Simulation summary

We ran PET-MAD-S 1.6 (machine-learned potential) on MgTe$_3$ (P$\bar{4}$2$_1$m) (-1% (001) biaxial strain) and found that its lowest optical phonon at the zone centre (negative if imaginary) is 19.93 cm⁻¹.
We ran PBE on AgLiTa2O6 (R3) (on the lattice of NaLiTa2O6) and found that its lowest optical phonon at the zone centre (negative if imaginary) is 69.80 cm⁻¹, its mean electronic relative permittivity is 5.784, its long-wavelength refractive index (mean over directions) is 2.405 and its birefringence (extraordinary less ordinary index) is -0.019.
When unstrained GaP (cubic, F-43m) is measured, the electronic permittivity is 9.11. When wurtzite GaP (-1.5% (0001) biaxial strain) is calculated with PBE, the lowest optical phonon at the zone centre (negative if imaginary) is 75.77 cm⁻¹ and the mean electronic relative permittivity is 10.21.
We ran MACE-MPA-0 (machine-learned potential) on VGaP (P$\bar{6}$2m) and found that its lowest optical phonon at the zone centre (negative if imaginary) is 88.07 cm⁻¹.
We ran PET-MAD-S 1.6 (machine-learned potential) on Sc3Ga2Al3N8 (P3m1) and found that its lowest optical phonon at the zone centre (negative if imaginary) is 51.38 cm⁻¹.
When Ba$_2$SnPbO$_6$ (Fm$\bar{3}$m) (-1% (001) biaxial strain) is calculated with PBE, the lowest optical phonon at the zone centre (negative if imaginary) is -140.7 cm⁻¹.
We ran LDA on InF$_3$ (Pm$\bar{3}$m) (-3% (110) biaxial strain) (remark: doubtful) and found that its lowest optical phonon at the zone centre (negative if imaginary) is 63.64 cm⁻¹.
We ran PBE on PtP$_2$ (C2/c) and found that its lowest optical phonon at the zone centre (negative if imaginary) is 99.01 cm⁻¹.